Crystal	Symmetry	Case	Functional	Remark	Result
V3Fe5	R32	on the lattice of Mn3Fe5	DFT (r2SCAN)	doubtful	wavenumber of the lowest-lying optical phonon at the Brillouin zone centre (negative if imaginary) 129.6 cm^-1
L10 AuCu	P4/mmm	-	PET-OMAD-S (machine-learned potential)	-	wavenumber of the lowest-lying optical phonon at the Brillouin zone centre (negative if imaginary) 145.0 cm^-1
ZrYP2	R-3m	-	hybrid DFT (HSE06)	-	wavenumber of the lowest-lying optical phonon at the Brillouin zone centre (negative if imaginary) 146.3 cm^-1
ZnAgLi2	P4/mmm	under 6 GPa pressure	DFT (r2SCAN)	-	wavenumber of the lowest-lying optical phonon at the Brillouin zone centre (negative if imaginary) 118.4 cm^-1
Co2ZrLa	P4/mmm	-	HSE12s	-	wavenumber of the lowest-lying optical phonon at the Brillouin zone centre (negative if imaginary) 76.22 cm^-1
tetragonal CdCu2GeSe4	-	-	DFT (PBEsol)	-	wavenumber of the lowest-lying optical phonon at the Brillouin zone centre (negative if imaginary) 44.16 cm^-1; average κ_L at room temperature 4.300 W/(m·K); lattice contribution to the thermal conductivity normal to the c axis at room temperature 4.416 W/(m·K); c-axis lattice thermal conductivity at room temperature 4.068 W/(m·K); Tr(κ_L)/3 at room temperature with zero isotopic mass variance 4.356 W/(m·K)
skippenite (Bi2Se2Te)	-	-	rVV10	-	wavenumber of the lowest-lying optical phonon at the Brillouin zone centre (negative if imaginary) 40.96 cm^-1
D022 Pd3V	I4/mmm	strained +1.5% in shear between [100] and [001]	DFT (PBEsol)	-	wavenumber of the lowest-lying optical phonon at the Brillouin zone centre (negative if imaginary) 149.5 cm^-1